Compound  System  Method  Remark  Result
methylated a-SiO2 representing SiOCH, with surface densities of 2.8 nm⁻² for Si-CH3 and 1.4 nm⁻² for OH  tetrakis(ethylmethylamido)hafnium adsorbed, 1.45 nm² cell, gas at 10 Pa  transition-state theory on ωB97M-V//r²SCAN+rVV10  not checked against measurements; one patch of a glass that a learned potential made; the slab may have a lower form  log₁₀ of the equilibrium fractional surface coverage of the undissociated molecule at 250 °C, reactions excluded -6.4
clean Ru(0001)  MoCl5 adsorbed on a full inhibitor layer of ethanol (bound by EtOH → C2H5O* + ½ H2; 5.7 per nm²), less one molecule per cell,, 1.57 nm² cell, gas at 10 Pa  transition-state theory on optB88-vdW//r²SCAN+rVV10  not checked against measurements; the inhibitors move aside, over an unknown barrier; with estimated vibrations  log₁₀ of the equilibrium fractional surface coverage of the undissociated molecule at 400 °C, reactions excluded 0.0
clean W(110)  tricarbonyl(cycloheptatriene)molybdenum adsorbed on a full inhibitor layer of trimethoxy(propyl)silane (bound by Si(nPr)(OMe)3 → SiC5H13O2* + CH2O* + ½ H2; 2.0 per nm²), less one molecule per cell,, 1.48 nm² cell, gas at 10 Pa  transition-state theory on optB88-vdW//r²SCAN+rVV10  not checked against measurements; the adsorbed molecule has taken so much charge that it has all but reacted; the reference layer relaxed to a lower form; with estimated vibrations  log₁₀ of the equilibrium fractional surface coverage of the undissociated molecule at 250 °C, reactions excluded 0.0
amorphous Si3N4 with surface densities of 4.3 NH2 and 4.3 NH per nm²  RuO4 adsorbed on a full inhibitor layer of 2,2,6,6-tetramethyl-3,5-heptanedione (enol) (bound by Hthd + NH2* → C11H19O2* + NH3; 1.7 per nm²), less one molecule per cell,, 1.16 nm² cell, gas at 10 Pa  transition-state theory on optB88-vdW//r²SCAN+rVV10  not checked against measurements; one patch of a glass that a learned potential made; the reference layer relaxed to a lower form; the slab has a lower form; with estimated vibrations  log₁₀ of the equilibrium fractional surface coverage of the undissociated molecule at 250 °C, reactions excluded -3.6
pristine TiN(100)  RuO4 adsorbed on a full inhibitor layer of isopropanol (bound by iPrOH → C3H7O* + ½ H2; 5.0 per nm²), 1.78 nm² cell, gas at 10 Pa  transition-state theory on optB88-vdW//r²SCAN+rVV10  not checked against measurements; with estimated vibrations  log₁₀ of the equilibrium fractional surface coverage of the undissociated molecule at 250 °C, reactions excluded 0.0
bare Cu(111)  WCl5 adsorbed, 0.88 nm² cell, gas at 10 Pa  transition-state theory on rev-vdW-DF2//r²SCAN+rVV10  this method missed its lab check on desorption  log₁₀ of the equilibrium fractional surface coverage of the undissociated molecule at 250 °C, reactions excluded 0.0
amorphous Al2O3 with 7.2 × 10¹⁴ F atoms/cm²  RuO4 adsorbed, 1.11 nm² cell, gas at 10 Pa  transition-state theory on HSE06-D3(BJ)//r²SCAN+rVV10  not checked against measurements; one patch of a glass that a learned potential made; the slab has a lower form  log₁₀ of the equilibrium fractional surface coverage of the undissociated molecule at 250 °C, reactions excluded -4.1